DFT results

[HSE06] ScFe4Ga (F-43m), spins parallel: calculated band gap Eg = 0.00 eV
[r2SCAN] BaSrPt2Pb6 (Amm2): calculated density = 10.39 g/cc, average nearest-neighbor distance = 2.926 Å, lattice constant a = 7.165 Å, b = 7.200 Å, lattice parameter c = 11.51 Å, mean distance between the Pb site and its first-shell neighbors = 2.763 Å